| Formula | Space group | Case | Theory | Remark | Result |
|---|---|---|---|---|---|
| Cu3Au-type PdCu3 | - | Ta incorporated on the Cu sublattice, site fraction 1/24 | r²SCAN+D3(BJ)-ATM | - | density of states N(E) averaged over approximately E_F ± 0.4 eV 0.290 states/eV per atom |
| PtTeSe4 | C2/m | As incorporated on the Se sublattice (2-fold site), site fraction 1/24 | HSE06+D3(BJ) | - | density of states N(E) averaged over approximately E_F ± 0.4 eV 0.237 states/eV per atom |
| NbWGe2Si2 | P4mm | neutral vacancy on the Ge sublattice (next to 4 Ge, 1 Nb, 1 Si and 4 W), 24-atom simulation cell | MS-B86bl | - | density of states N(E) averaged over approximately E_F ± 0.4 eV 0.401 states/eV per atom |
| Ca2Pd6Si | R-3m | Pb incorporated on the Si sublattice, site fraction 1/4 | HSE12 | - | density of states N(E) averaged over approximately E_F ± 0.4 eV 0.183 states/eV per atom |
| Sc4AuZnGa2 | R-3m | - | r²SCAN+D3(BJ)+SOC | - | density of states N(E) averaged over approximately E_F ± 0.4 eV 0.598 states/eV per atom |
| Mg5ZnSc3As6 | R3 | - | HISS | - | density of states N(E) averaged over approximately E_F ± 0.4 eV 0.284 states/eV per atom |
| HfTiMoCu | P4mm | - | HISS | - | density of states N(E) averaged over approximately E_F ± 0.4 eV 0.687 states/eV per atom |
| Fe4Co3Pd | I4/mmm | Rh incorporated on the Co sublattice (next to 4 Co and 8 Fe), site fraction 1/12 | HSE06 | - | density of states N(E) averaged over approximately E_F ± 0.4 eV 0.267 states/eV per atom; spin polarization near E_F -18.37 %; net spin magnetisation per cell 73.95 μB; largest atomic spin magnetic moment 3.400 μB |
| Sr3SbO6 | R-3 | K substituting for Sr (site 1 of 2), 1 in 12 | LDA | doubtful: the average over energy may be far from the value at the Fermi level itself, and can even change the other way | density of states N(E) averaged over approximately E_F ± 0.4 eV 0.843 states/eV per atom |
| Ta4BiS7 | R-3m | far pair | HSE06+D3(BJ) | - | density of states N(E) averaged over approximately E_F ± 0.4 eV 0.423 states/eV per atom |
| TiBiAl2O6 | R3 | Ru incorporated on the Ti sublattice, site fraction 1/4 | r2SCAN | doubtful | density of states N(E) averaged over approximately E_F ± 0.4 eV 0.210 states/eV per atom |
| TaPd5Al | P4/mmm | - | r2SCAN | - | density of states N(E) averaged over approximately E_F ± 0.4 eV 0.440 states/eV per atom |
| MgY2Zn2Cd2 | C2/m | - | r²SCAN+D3(BJ)-ATM | - | density of states N(E) averaged over approximately E_F ± 0.4 eV 0.542 states/eV per atom; excess enthalpy over a mechanical mixture of C2/m MgY2Zn4 and C2/m MgY2Cd4 -0.731 meV atom⁻¹ |
| Ti4Ni2O | Fd-3m | - | PBEsol | - | density of states N(E) averaged over approximately E_F ± 0.4 eV 1.094 states/eV per atom |
| Zr3Pt2PdZn3 | P31m | Hg incorporated on the Zn sublattice, site fraction 1/9 | r2SCAN | - | density of states N(E) averaged over approximately E_F ± 0.4 eV 0.586 states/eV per atom |
| VIr3 | Pm-3m | Mn substituting for Ir, 1 in 24 | TM | - | density of states N(E) averaged over approximately E_F ± 0.4 eV 0.620 states/eV per atom; spin polarization near E_F -7.12 %; net spin magnetisation per cell 1.591 μB; largest atomic spin magnetic moment 2.024 μB |
| SnGe13 | Imm2 | - | optB88-vdW | - | density of states N(E) averaged over approximately E_F ± 0.4 eV 0.039 states/eV per atom |
| Sc4ZrTi3Co8 | Pm-3m | - | PBEsol | doubtful | density of states N(E) averaged over approximately E_F ± 0.4 eV 0.864 states/eV per atom; spin polarization near E_F 4.05 %; largest atomic spin magnetic moment 0.392 μB |
| Hf2Co12P7 | P-6 | neutral vacancy on the P sublattice (site 1 of 3), 42-atom simulation cell | PBEsol | - | density of states N(E) averaged over approximately E_F ± 0.4 eV 0.736 states/eV per atom; spin polarization near E_F -6.07 %; net spin magnetisation per cell 11.48 μB; largest atomic spin magnetic moment 0.874 μB |
| CoNi3Al4 | Pmmm | - | HSE03 | doubtful: the cells may be in different spin or electronic states, so their differences needn't come from the stated change | density of states N(E) averaged over approximately E_F ± 0.4 eV 0.314 states/eV per atom |
| HfTiMoSi6 | P2 | vanadium incorporated on the Hf sublattice, site fraction 1/4 | PBEsol | - | density of states N(E) averaged over approximately E_F ± 0.4 eV 0.310 states/eV per atom |
| Ti2TaNbC3 | R3m | neutral Ti on the Ta site, 28-atom simulation cell | PBEsol | - | density of states N(E) averaged over approximately E_F ± 0.4 eV 0.542 states/eV per atom |
| Au3Cu7 | P-1 | neutral vacancy on the Cu sublattice (site 4 of 4), 30-atom simulation cell | r²SCAN+SOC | - | density of states N(E) averaged over approximately E_F ± 0.4 eV 0.278 states/eV per atom |
| Rh2Ga5 | P-1 | neutral vacancy on the Ga sublattice (9-fold site), 28-atom simulation cell | HSE06 | - | density of states N(E) averaged over approximately E_F ± 0.4 eV 0.223 states/eV per atom |
| niobium(IV) selenide | P63/mmc | Hf incorporated on the Nb sublattice (site 1 of 2), site fraction 1/12 | OFR2 | - | density of states N(E) averaged over approximately E_F ± 0.4 eV 0.612 states/eV per atom |
| ordered Ba0.5Ca0.5Au5 | Pmmm | neutral O interstitial, 24-atom simulation cell | r²SCAN+SOC | - | density of states N(E) averaged over approximately E_F ± 0.4 eV 0.288 states/eV per atom |
| NbVW2 | F-43m | - | LAK | - | density of states N(E) averaged over approximately E_F ± 0.4 eV 0.867 states/eV per atom |
| RhPt2Cu8 | C2/m | neutral C interstitial, 33-atom simulation cell | HISS | - | density of states N(E) averaged over approximately E_F ± 0.4 eV 0.259 states/eV per atom |
| Ta5Rh | Cmmm | neutral vacancy on the Ta sublattice (next to 4 Rh and 4 Ta), 36-atom simulation cell | HSE06 | - | density of states N(E) averaged over approximately E_F ± 0.4 eV 0.690 states/eV per atom |
| Ca2ScAg3 | P4/mmm | neutral vacancy on the Ag sublattice (13-fold site), 24-atom simulation cell | r2SCAN | - | density of states N(E) averaged over approximately E_F ± 0.4 eV 0.745 states/eV per atom |
| Ca2RhPd | Fm-3m | neutral H interstitial, 32-atom simulation cell | PBEsol | - | density of states N(E) averaged over approximately E_F ± 0.4 eV 0.392 states/eV per atom |
| La6GeAs3S2 | P-1 | - | HSE06 | - | density of states N(E) averaged over approximately E_F ± 0.4 eV 0.205 states/eV per atom |